When Zn2Sb2O7 (C2/m) is calculated with r²SCAN-L, the direction-averaged hole mass mh (harmonic mean) is 2.808 mₑ.
When ordered SrTe₀.₆S₀.₂Se₀.₂ (Cm) is calculated with DFT (PBEsol), the formation energy from the elements is -1.87 eV atom⁻¹.